Computed values

1. trigonal Hf2TaC2N in P-3m1, no. 164: r2SCAN heat of formation -1.3 eV per atom
2. monoclinic Re2PCl13 in P21/m, no. 11: r2SCAN+rVV10 heat of formation -0.9 eV per atom
3. monoclinic Mn2Au2O5 in P2/c, no. 13: r2SCAN+U heat of formation -1.2 eV per atom
4. orthorhombic Ag2PtZrO5 in Pnma, no. 62: r2SCAN heat of formation -1.4 eV per atom
5. hexagonal YMo2N3 in P63/mcm, no. 193: r2SCAN heat of formation -0.8 eV per atom
6. RuTeS in P213: r2SCAN+rVV10 heat of formation -0.5 eV per atom
7. PdTi2S4 in C2/m: r2SCAN+rVV10 heat of formation -1.3 eV per atom
8. SnMoN in P-3: r2SCAN+rVV10 heat of formation -0.3 eV per atom